Simulation summary

the gas-phase dissociation GeH(vinyl)⁺ (rearranged) → GeH⁺ + C2H3 was studied in ωB97M-V//ωB97X-D3(BJ) (remark: not checked against measurements), where its dissociation energy at 0 K equals 3.56 eV.
Within ωB97M-V//ωB97X-D3(BJ), the gas-phase dissociation HfMeCl3⁺ → HfMeCl2⁺ + Cl (remark: not checked against measurements) is found to have a dissociation energy at 0 K of 2.86 eV.
S solute at the Σ5(310)[001] STGB in fcc Ag (1.07 nm² per solute atom) was studied in DFT (r2SCAN) (remark: this method missed its lab check), where its solute segregation energy to the lowest-energy site from a substitutional site in bulk Ag (negative if bound) equals -0.56 eV.
Within B2GP-PLYP-D3(BJ)//ωB97X-D3(BJ), gaseous TaCl(OMe)⁺ (triplet, cation of: chloro(methoxo)tantalum) (remark: the singlet is spin-contaminated, so the true gap is probably about twice this) is found to have a singlet–triplet electronic energy gap (E_S − E_T) of 0.13 eV.
Within HISS, a vacancy (V(Ge)) in α-Ge (total spin moment of 0 μB in the 0 charge state and 1 μB in the -1 charge state) (remark: the spin is unsure; such values missed their lab check) is found to have a classical (Franck-Condon) emission energy for radiative electron capture at charge 0 of 0.63 eV, a vertical excitation energy from the defect level to the CBM, initial charge state -1 of 0.82 eV, a vertical emission energy for radiative capture of a hole by the defect in charge state -1 of 0.24 eV and a vertical valence-band-to-defect transition energy, initial charge 0 of 0.44 eV.
A Ga atom (bonded to 4 O; to 5 O without the defect; 3.85 Å from the defect) at interstitial H (charge -1; as H on metal; nearest metals Ga at 1.6 Å, Ga at 1.7 Å, Ga at 2.5 Å, Ga at 2.6 Å and Ga at 3.2 Å) in amorphous Ga2O3 was studied in DFT (r2SCAN) (remark: such values missed their lab check; a learned potential made the glass; usually not the lowest form at this charge), where its ⁷¹Ga C_Q equals 15.2 MHz and its electric-field-gradient (EFG) asymmetry η equals 0.69.
Within CCSD(T)//ωB97X-D3(BJ), the fragmentation of an isolated Bi(OH)2 molecule into Bi(OH)⁻ and OH upon electron attachment (remark: not checked against measurements) is found to have a thermochemical threshold at 0 K of 1.58 eV.
Within r2SCAN-D4//ωB97X-D3(BJ), the gas-phase ion-pair formation e⁻ + GaMe(OH) → Ga(OH)⁺ + CH3⁻ + e⁻ (remark: not checked against measurements) is found to have a thermochemical threshold at 0 K of 10.55 eV.
SiClCH3* → CH3* + SiCl* on Si-terminated CoSi2(111) was studied in rev-vdW-DF2, where its r(C···Si) of the scissile bond in the transition structure equals 2.31 angstrom, its magnitude of the TS imaginary frequency with the slab atoms held fixed equals 262 1/cm, its net Bader charge of the adsorbate at the transition state equals -0.21 e and its ZPE difference between transition state and initial state equals -0.05 eV.
gaseous PdBr2⁻ (doublet, anion of: palladium dibromide) was studied in ωB97X-D3(BJ), where its Hirshfeld atomic charge of Pd equals 0.33 e, its Hirshfeld net atomic charge on each bromine equals -0.67 e, its Hirshfeld N_α − N_β for the Pd atom equals 0.91 and its Hirshfeld atomic spin population of each Br equals 0.04.
Within r2SCAN+rVV10, a top Al atom (originally bonded to 2 O and 2 F) carrying 3 NMe2 (the surface has 3 F fewer) on amorphous Al2O3 with 7.2×10¹⁴ F atoms/cm² (in-plane supercell area: 1.11 nm2) (remark: a state may be metastable; one patch of a glass that a learned potential made; the surface is metastable, as it has a lower form) is found to have a Bader charge of the Al atom of 2.51 e, a sum of the Bader charges of the ligands of -2.44 e, an outward relaxation of the Al atom of 1.51 angstrom, a minimum bond length of the Al atom to the surface of 1.81 angstrom and a number of remaining Al–surface bonds of 1.
A chromium dopant on a hafnium site (Cr(Hf)) in monoclinic HfO2 in P21/c (charge-state-specific ground-state geometry) was studied in DD-r2SCAN (remark: the supercell may bias an open shell's anisotropy; not checked against measurements), where its algebraically smallest eigenvalue of P_ij, the elastic dipole tensor, in the -2 charge state with E_F at the valence-band edge (positive if the crystal expands) equals 1.1 eV, its elastic dipole tensor, middle principal component, q = -2, E_F at VBM, positive if the defect expands the lattice equals 4.9 eV and its largest elastic dipole eigenvalue at charge -2, Fermi energy at the valence-band maximum (positive if the lattice expands) equals 11.7 eV.